Computed values

| crystal | space group | case | theory | calculated Eg [eV] |
|---|---|---|---|---|
| Ti6BSi2 | P-62m | +0.8% isotropic strain within the (0001) plane | PBE | 0.0 |
| CuAu-ordered GaAlN2 | P-4m2 | +1.5% biaxial strain in the (110) plane | GW (G0W0 from PBE) | 3.8 |